First-principles data

Hf0.74Ta0.14Zr0.12O2.07 glass by r²SCAN with HSE06's shift (remark: a learned potential made the glass) -> calculated Tauc gap 4.91 eV, refractive index at 633 nm 2.133